Crystal  System  Functional  Remark  Barrier toward the tetragonal phase [meV per formula unit]
cation–anion codoped Pca2₁ ZrO2 (Al on 6.25% of cation sites, Cl on 3.12% of anion sites)  no applied stress, one quasirandom Zr30Al2O62Cl2 supercell, single-domain homogeneous reversal by way of the T phase (P4_2/nmc)  HSE06 on r2SCAN+rVV10 geometries  not checked against measurements; the reversed state isn't stable  25.3
polar orthorhombic (space group No. 29) HfO2 co-substituted with Al (6.25% of cation sites) and Gd (6.25% of cation sites) plus compensating O-site vacancies (3.12% of O sites)  no applied stress, one quasirandom Hf28Al2Gd2O62 supercell, single-domain homogeneous reversal by way of the T phase (P4_2/nmc)  r2SCAN+rVV10  not checked against measurements; the polar phase is strongly distorted; the tetragonal structure is distorted; the reversed state isn't stable  9.7